Q: What does PBEsol give for TlAg₂CsSe₂ [P3̄m1]?
A: The elastic constant C44 is 15.26 GPa, the Poisson's ratio (Hill) is 0.309, the longitudinal wave velocity of the polycrystalline aggregate is 2.878 km s⁻¹, the isotropic aggregate VS is 1.513 km s⁻¹ and the Debye temperature (elastic) is 166.2 K.

Task: estimate the SevenNet-0 (machine-learned potential) result for Al₃CuCo₃ [R3m].
Answer: elastic constant C44 45.82 GPa, Poisson's ratio (Hill) 0.329, longitudinal wave velocity of the polycrystalline aggregate 5.775 km s⁻¹, isotropic aggregate VS 2.917 km s⁻¹ and Debye temperature (elastic) 413.7 K